Computed values

At the DFT (r2SCAN) level, Rh4Pt4Sb (space group Cmmm) (remark: the magnetic order is undecided) shows a net magnetic moment μ of 0.0 μB per atom. According to DFT (r2SCAN), V3Cr2OsSi2 (space group Pmm2, #25) has a net magnetic moment μ of 0.0 μB per atom.